WReSSe3 (space group Pmn21); r2SCAN+rVV10 (remark: without LO-TO splitting); top zone-centre optical mode 392 cm^-1
Ru₂WZn (space group Fm-3m); vdW-DF3-opt1 (remark: without LO-TO splitting); top zone-centre optical mode 243 cm^-1
L10 FeNi, -3% uniaxial strain along [100]; EAM (force field) (remark: without LO-TO splitting); top zone-centre optical mode 496 cm^-1
CGe₄Pb (space group I-4m2), at 3 GPa; LDA (remark: without LO-TO splitting); top zone-centre optical mode 490 cm^-1
ordered Mg₀.₅Hg₀.₅S (space group P3m1), +2.25% uniaxial strain along [1-100], other dimensions held; r²SCAN (remark: without LO-TO splitting); top zone-centre optical mode 349 cm^-1
GaIn₂ (space group C2/m); GGA-PBEsol (remark: without LO-TO splitting); top zone-centre optical mode 124 cm^-1
Fe₅Ga₂Ni (space group I4/mmm), -1% biaxial strain in the (100) plane; r²SCAN (remark: without LO-TO splitting); top zone-centre optical mode 319 cm^-1
BiIn₄P₃ (space group Amm2); GFN1-xTB (tight binding) (remark: without LO-TO splitting); top zone-centre optical mode 301 cm^-1